Within r2SCAN+rVV10, bilayer Ta2NiSe6 is found to have a perpendicular interlayer spring constant per unit area (k_⊥) of 57.4 GPa/nm, a shear stiffness of 19.8 GPa/nm and an interlayer gap measured between outermost atom centers of 2.54 Å.

Y on AlP(001) was studied in DFT (r2SCAN), where its interface energy per unit area equals -2.26 J m-2.

Within r2SCAN+rVV10, α-Al (100) on an orthorhombic TiP2S6 (100) substrate (remark: this method failed a lab check: work of separation) is found to have an interfacial work of separation of 0.915 J m-2.

Within r2SCAN+rVV10, tetragonal Ti2N (210) on a tetragonal SrS2 (112) substrate (remark: this method failed a lab check: work of separation) is found to have an interfacial work of separation of 3.45 J m-2.